First-principles data

We ran DFT (PBEsol) on Ge3SiO8 (Cmmm) (remark: doubtful: it includes the strain energy of another functional's geometry) and found that its ΔE relative to the Immm configuration is -2.749 meV/atom.